formula; symmetry; case; method; remark; result
SiCH3/Ni(111); -; -; rev-vdW-DF2; -; "smallest bond length between Si of the adsorbate and Ni of the surface 2.19 Å; intra-adsorbate C–H bond length 1.10 Å; intra-adsorbate C–Si bond length 1.87 Å"
NH₃_ads → NH₂_ads + H_ads on silicon-terminated CoSi₂(111); -; -; harmonic transition-state theory on RPBE//rev-vdW-DF2; a stray imaginary mode, so a lower structure may lie near; "base-10 logarithm of the forward reaction rate constant in s⁻¹ at 200 °C 4.6; base-10 logarithm of the forward reaction rate constant in s⁻¹ at 300 °C 6.1; base-10 logarithm of the forward reaction rate constant in s⁻¹ at 400 °C 7.2; log10(k_rev/s⁻¹) at 300 °C, per site at unit coverages 4.3; log10 of the reactive uptake coefficient per gas-surface collision at T = 300 °C -6.0"
Si-Si bond cleavage by aqueous HF in the Si(GeH₃)₂(OH)-SiH₃ cluster model of SiGe; -; explicit solvation by 3 further H2O, 1 mol dm⁻³ etchant, by an associative mechanism; ωB97M-V/C-PCM//B3LYP-D4; this method missed its lab check; "Gibbs free energy of the reactant complex relative to the separated reactants at 25 °C 23.7 kJ mol⁻¹; Gibbs free energy of the first transition state (Si-F bond formation and 2 H transfers) relative to the separated reactants at 25 °C 69.6 kJ mol⁻¹; Gibbs free energy of the intermediate (adduct) relative to the separated reactants at 25 °C 65.2 kJ mol⁻¹; ΔG(TS2) vs. separated reactants (Si–Si cleavage, 2 H transfers, 25 °C) 109.1 kJ mol⁻¹; ΔG of the product complex vs. separated reactants (25 °C) -85.2 kJ mol⁻¹"
free-standing monolayer InSe; -; -; HSE06; -; calculated E_gap 2.27 eV
thermal ALD of TiSi2 on Si-terminated C54-TiSi2(111) from Ti(N(CH3)2)2Cl2, then SiH3CH3; -; doses: 10 Pa for 2 s then 100 Pa for 10 s, with 5 s purges; a mean-field microkinetic model on r²SCAN+rVV10//rev-vdW-DF2 (worse than guessing on published processes); "this model missed its lab check; growth from the precursor alone may be false; the model has no sink for the precursor's carbon, so any that stays limits growth; saturation is unsure, as dense layers rebuild the surface; no growth of TiSi2, with solid C favoured; that may be false, as this functional puts deposition too far uphill; the precursor alone deposits more if its residues can form a compound; not yet steady"; "net per-cycle Si growth at 300 °C 0.00 atoms/nm²; net per-cycle Ti growth at 300 °C 0.00 atoms/nm²"
[PtCl₄]²⁻ dianion in the aqueous phase; -; singlet with a square-planar ligand arrangement; ωB97M-V/SMD//B3LYP-D4 with 12 explicit outer waters; -; total IAO charge of the explicit outer hydration shell -0.39 e
amorphous mixed oxide of indium, gallium and zinc in the atomic proportions 3:2:1; -; "In atom (with a share of the trapped electrons; neighbours O at 2.13, 2.16, 2.16, 2.29 and 2.30 Å; nearest metal Zn at 2.89 Å; 2.92 Å from the defect) at an O vacancy holding one H (charge -1; as H on metal; the missing O was bonded to 2 In and 2 Ga; nearest metals In at 2.0 Å, In at 2.3 Å, Ga at 2.3 Å, Ga at 2.3 Å and In at 2.9 Å)"; r²SCAN ΔSCF; "not checked against measurements; a learned potential made the glass; it may ionize in a larger cell; metals trap two of the electrons, and in HSE06 such forms are almost never as stable as charge +1; without the cell's charged background, about 0.2 eV higher per unit of positive charge"; In 3d BE shift vs. mean In BE of the defect-free film -0.73 eV
corundum-type gallium sesquioxide; -; As at the O position, q = -1, n_def = 1 × 10²⁰ cm⁻³, no scattering by free carriers; PBEsol (partly with r²SCAN force constants) + T-matrix and Boltzmann transport; "the same calculation in r2SCAN missed its lab check on dopants that give free carriers; the defect's scattering is probably a little low"; "in-plane (⊥ c) lattice thermal conductivity at room temperature 10.5 W/(m K); κph(300 K) along c 11.1 W/(m K)"
Si0.5Ge0.5(100)-(2×1), with one H on each dimer atom; -; "F atom (in C4F6; bonded to C; F-C 1.34 Å; one of 3 alike) of reacted hexafluorobutadiene (inserted into a surface Ge-Si bond), coverage 0.82 per nm²"; r²SCAN ΔSCF on r²SCAN+rVV10 geometries; "not checked against measurements; one random arrangement of the alloy; other products may be lower"; "EB(F 1s) − EB(F 1s of gaseous C₄F₆, site bonded to C at 1.35 Å) -1.72 eV; initial-state part of the F 1s shift (relative to F bonded to C in gaseous C4F6, 1.35 Å from its heavy neighbour) -0.07 eV; final-state (screening) part of the F 1s shift (relative to F bonded to C in gaseous C4F6, 1.35 Å from its heavy neighbour) -1.65 eV"
vacancy left by removing one Al atom from the Al/Ru-terminated (112) surface of Os₂Al₃-type Ru₂Al₃; -; most stable termination, unreconstructed; PBEsol; "not checked against measurements; this ideal face wouldn't be stable in equilibrium; uses lower magnetic states in which it wasn't relaxed"; effective formation energy E_f,eff at T = 300 °C, referenced to the stoichiometric bulk 1.15 eV
gas-phase dissociative ionization e⁻ + VO(OiPr)2 → V(OiPr)2⁺ + O + 2 e⁻; -; -; r²SCAN-D4//ωB97X-D3(BJ); not checked against measurements; thermodynamic threshold (T = 0 K) 13.40 eV
Σ3 (111)[1-10] symmetric tilt grain boundary in CsCl-type RhAl; -; -; RPBE; not checked against measurements; work of separation of the interface 2.63 J/m^2
the reaction C2H2* → CHC* + H* on Si-terminated Mo3Si(110); -; -; optB88-vdW//rev-vdW-DF2; not checked against measurements; ΔE_rxn (species adsorbed separately) 0.61 eV
alpha-quartz germanium(IV) oxide; -; H interstitial, charge 0, spin 1/2, about C1 symmetry, nucleus: H with 1 O at 0.98 Å, part of the defect, 2.82 Å from the atom with the most spin; HSE06; this charge is never the stable one; "eigenvalue of A(¹H) closest to zero 12.4 MHz; ¹H principal hyperfine coupling constant (intermediate in magnitude) 18.6 MHz; largest-magnitude eigenvalue of A(¹H) 30.5 MHz"
aluminium; Fm3̄m; Mn on Al's site at the intrinsic stacking fault on (111); PBEsol on r²SCAN geometries; "not checked against measurements; the reference site may not be converged; this method finds another magnetic state"; "ΔE_seg (site adjacent to the fault plane, nearest position, negative = segregation favored) 0.067 eV; segregation energy at the lowest-energy site near the fault (negative = bound) -0.038 eV"
bare Ru(0001); -; "H2 adsorbed on a full inhibitor layer of ethanol (bound by EtOH → C2H5O* + ½ H2; 5.7 per nm²), 1.57 nm² cell, gas at 10 Pa"; transition-state theory on r²SCAN+rVV10; "this method missed its lab check on layers' densities and losses; includes a rearrangement of the surface; the adsorbed molecule has a nearly broken bond"; log10 of the fractional coverage of physisorbed or chemisorbed intact molecules in equilibrium with the gas at 250 °C, not counting reactions -7.7
bare GaAs(110) surface; -; removal of one surface atom as Ga(g), surface area of 1.35 nm² per cell; HSE06//r²SCAN+rVV10; "not checked against measurements; an upper bound"; energy cost of removal at the easiest site found, with any ligands abstracted from the surface 4.70 eV
F in place of one Al atom in the top plane of the Al/Sc-terminated Al3Sc(111) surface; -; F relaxes off the site; r²SCAN+rVV10 on rescaled rev-vdW-DF2 geometries; the same calculation in rev-vdW-DF2 missed its lab check on pure metals; "E_f(F_Al) vs. HF(g) − 0.5 H₂(g) and solid Al -1.29 eV; segregation energy relative to the equivalent site 4.9 Å below the surface (negative if this site is favored) -2.22 eV"
pseudomorphic Ag film on the bare ZrN(100) surface; -; -; r²SCAN+rVV10; this method missed its lab check on wetting; "per-atom energy of deposited monolayer 1 relative to the unstrained bulk metal (negative if the film wets the substrate) 0.67 eV; layer-resolved formation energy per atom, ML 2, relative to unstrained bulk metal -0.05 eV; layer-resolved formation energy per atom, ML 3, relative to unstrained bulk metal -0.06 eV; areal energy cost of depositing the first monolayer from the bulk metal (negative if favorable) 1.02 J/m^2; adsorption energy per atom of the first monolayer, free-atom reference (positive = exothermic) 2.50 eV"
Si(001)-2×1 with all other surface sites capped by H; -; band of the scissor of BH2 bonded to Ge and Si (one mode per cell) at the reacting site after the step BH3(g) → BH2* + H* (at the two atoms of one dimer (bare Si and bare Ge)), in-plane cell area of 2.4 nm²; rev-vdW-DF2; "not checked against measurements; the product may have lower forms"; integrated IR absorption intensity per cell, polarised along the surface normal 8.5 km/mol
dissociative attachment of a free electron to WSCl₃ (gas phase, products WCl₃⁻ and S); -; -; ωB97M-V//ωB97X-D3(BJ); not checked against measurements; thermodynamic threshold (T = 0 K) 2.91 eV
gas-phase dissociative electron attachment e⁻ + NiH(acac) → Ni(acac)⁻ + H; -; acac: acetylacetonato; B2GP-PLYP-D3(BJ)//ωB97X-D3(BJ); not checked against measurements; thermodynamic threshold (T = 0 K) 1.53 eV
defect of charge +2 consisting of holes self-trapped as a peroxide in an amorphous oxide of indium, gallium and zinc in the atomic ratio 1:3:2; -; on atoms within a few Å of an O site at the VBM, initially bonded to Zn (1.90 Å), Zn (1.91 Å) and In (2.06 Å); HSE06 (relaxed in HSE06); "a learned potential made the glass; not checked against measurements, and a related check on crystals missed; one site in one model"; defect correlation energy U_eff -0.47 eV
amorphous mixed oxide of indium, gallium and zinc in the atomic proportions 2:1:3; -; "In atom (bonded to 5 O; to 6 O without the defect; 3.70 Å from the defect) at interstitial H (charge -1; as H on metal; nearest metals Ga at 1.6 Å, Ga at 2.0 Å, Zn at 2.6 Å, Zn at 3.1 Å and In at 3.3 Å)"; r²SCAN; "not checked against measurements; a learned potential made the glass; usually not the lowest form at this charge; without the cell's charged background, about 0.2 eV higher per unit of positive charge; with the core hole its sign may differ"; "initial-state In 1s core-level shift (CLS) from the mean In binding energy in the defect-free film 0.24 eV; initial-state contribution to the In 1s binding energy shift, referenced to the same atom with no defect present 0.17 eV"